Formula	Case	Functional	Remark	Result
CH3N(C)CH2(a) → CH3N(C)CH(a) + H(a) on the Ru(0001) facet	-	harmonic transition-state theory on optB88-vdW//rev-vdW-DF2	the same calculation in rev-vdW-DF2 missed its lab check on barriers	log10 of the forward rate constant in s⁻¹ (200 °C) 7.0; log10 of the forward rate constant in s⁻¹ (300 °C) 8.1; log10 of the forward rate constant in s⁻¹ (400 °C) 8.9; log10 of the backward rate constant in s⁻¹ (300 °C, per site at unit coverages) 7.4
Ir(CH2CHCHCH2)* + O* → Ir(CH2CHCCH2)* + OH* step on the (111) surface of Ir	-	harmonic transition-state theory on RPBE//rev-vdW-DF2	-	log10 of the forward rate constant in s⁻¹ (200 °C, per site at unit coverages) -6.6; log10 of the forward rate constant in s⁻¹ (300 °C, per site at unit coverages) -3.3; log10 of the forward rate constant in s⁻¹ (400 °C, per site at unit coverages) -0.9; log10 of the backward rate constant in s⁻¹ (300 °C, per site at unit coverages) 4.1
reaction AlH(Me-amd)* → Al(Me-amd)* + H* on Rh(111)	Me-amd: N,N'-dimethylacetamidinate	harmonic transition-state theory on RPBE//rev-vdW-DF2	-	log10 of the forward rate constant in s⁻¹ (200 °C) 13.0; log10 of the forward rate constant in s⁻¹ (300 °C) 13.1; log10 of the forward rate constant in s⁻¹ (400 °C) 13.1; log10 of the backward rate constant in s⁻¹ (300 °C, per site at unit coverages) 12.9
SiH3N(C(CH3)(NCH(CH3)2))(CH(CH3)2)* → iPr-amd* + SiH3* on the Ni/Si-terminated NiSi(111) surface	iPr-amd: N,N'-diisopropylacetamidinate	harmonic transition-state theory on optB88-vdW//rev-vdW-DF2	the same calculation in rev-vdW-DF2 missed its lab check on barriers	log10 of the forward rate constant in s⁻¹ (200 °C) 4.7; log10 of the forward rate constant in s⁻¹ (300 °C) 6.1; log10 of the forward rate constant in s⁻¹ (400 °C) 7.0; log10 of the backward rate constant in s⁻¹ (300 °C, per site at unit coverages) -7.0; log10 of the reaction probability per collision from the gas (300 °C) -1.1
reaction Mo(cyclo[C(CHCH3)CHCHCHCHCH])(PhEt)* → Mo(PhEt)* + cyclo[C(CHCH3)CHCHCHCHCH]* on Mo(321)	PhEt: ethylbenzene	harmonic transition-state theory on optB88-vdW//rev-vdW-DF2	the same calculation in rev-vdW-DF2 missed its lab check on barriers; close to its periodic image, so may depend on the cell's size; only an estimate, as no saddle converged	log10 of the forward rate constant in s⁻¹ (200 °C) -5.3; log10 of the forward rate constant in s⁻¹ (300 °C) -1.9; log10 of the forward rate constant in s⁻¹ (400 °C) 0.4
splitting of chemisorbed CCHCHCHCHC into adsorbed CCHCHCCHC and a hydrogen adatom on Si-terminated C54-type TiSi2(111)	-	harmonic transition-state theory on rev-vdW-DF2	this method missed its lab check on barriers; the surface itself rearranges; the barrier may be far too high, as the path may not begin at the reactant's lowest pose	log10 of the forward rate constant in s⁻¹ (200 °C) 1.3; log10 of the forward rate constant in s⁻¹ (300 °C) 3.3; log10 of the forward rate constant in s⁻¹ (400 °C) 4.7; log10 of the backward rate constant in s⁻¹ (300 °C, per site at unit coverages) 1.2
the reaction RuCl2* → RuCl* + Cl* on Al-terminated RuAl(100)	-	harmonic transition-state theory on RPBE//rev-vdW-DF2	-	log10 of the forward rate constant in s⁻¹ (200 °C) 9.8; log10 of the forward rate constant in s⁻¹ (300 °C) 10.3; log10 of the forward rate constant in s⁻¹ (400 °C) 10.6; log10 of the backward rate constant in s⁻¹ (300 °C, per site at unit coverages) 2.7
the reaction SiCl3CH3* → SiCl2CH3* + Cl* on Si-terminated NbSi2(10-12)	-	harmonic transition-state theory on RPBE//rev-vdW-DF2	the reactant is unbound in this method, so this means little	log10 of the forward rate constant in s⁻¹ (200 °C) 3.0; log10 of the forward rate constant in s⁻¹ (300 °C) 4.6; log10 of the forward rate constant in s⁻¹ (400 °C) 5.7